- β-ZrF4(100) surface, reaction Zr(OCH3)4* → Zr vacancy + Zr(OCH3)4(g) at a top Zr atom (originally bonded to 6 F), 1.54 nm² surface cell: RPBE//r2SCAN+rVV10 (remark: not checked against measurements; a state may be metastable) ΔE_des of the etch product 0.29 eV
- layered hexagonal (held flat) AlN with Mg on 33.3% of the cation sites and Ta on 16.7% of the cation sites, stress-free, one quasi-random Al24Mg16Ta8N48 cell: LDA (remark: not checked against measurements) a 3.428 Å, unit-cell parameter c 4.199 Å
- the gas-phase dissociative ionization e⁻ + Au(N2) → Au⁺ + N2 + 2 e⁻: PBE0-D3(BJ)//ωB97X-D3(BJ) (remark: not checked against measurements) thermochemical threshold Eth(0 K) 9.31 eV
- CaF2-type CoSi2, cobalt-site zinc: RPBE (remark: not checked against measurements) principal value of the isotropic elastic dipole tensor, P (positive = expansive) 8.5 eV
- low-density amorphous InGaZnO4 (5.53 g/cm³), O atom (neighbours Zn at 2.00 Å (which has 4 O), Zn at 2.04 Å (4 O), In at 2.14 Å (5 O), In at 2.20 Å (4 O); 3.53 Å from the defect) at an O vacancy holding one H (charge 0; as H on metal; the missing O was bonded to 3 In and 1 Zn; nearest metals In at 1.8 Å, Zn at 2.2 Å, In at 2.5 Å, In at 2.7 Å and In at 2.8 Å): HSE06 on r2SCAN geometries (remark: not checked against measurements; a learned potential made the glass; it may ionize in a larger cell; this form is never the stable one in HSE06) ¹⁷O a_iso -92.0 MHz, ¹⁷O hyperfine principal value (smallest in magnitude) -78.0 MHz, intermediate-magnitude ¹⁷O A-tensor principal component -78.0 MHz, ¹⁷O hyperfine tensor eigenvalue of greatest magnitude -121 MHz
- TiN [Fm-3m], Cu migration by the interstitial mechanism: PBEsol on r2SCAN geometries (remark: not checked against measurements) 3D migration barrier 1.27 eV, E_sol of Cu at the highest saddle point (μ_Cu = E_bulk) 8.94 eV
- GaSb (gallium antimonide) [F-43m], Zr_Ga at the ISF on the (111) plane, net charge +1 e: r2SCAN (remark: not checked against measurements) dopant segregation energy at the site closest to the fault plane, taken from the side of the polar fault with the lower dopant energy, negative values meaning segregation is favored -0.169 eV
- W [Im-3m], unsupported (100) film with a thickness of 0.48 nm, made, 3 monolayers, 300 K, transport along [001]: PBEsol + non-self-consistent spin-orbit coupling on rescaled r2SCAN geometries (remark: not checked against measurements; functionals differ widely on its moments; run without spin, though it may be magnetic) ballistic conductance per width G/W at -0.2 eV relative to the Fermi level 8.76 G₀/nm, ballistic conductance per width G/W at -0.1 eV relative to the Fermi level 9.00 G₀/nm, ballistic conductance per width G/W at +0.1 eV relative to the Fermi level 9.72 G₀/nm, ballistic conductance per width G/W at +0.2 eV relative to the Fermi level 9.67 G₀/nm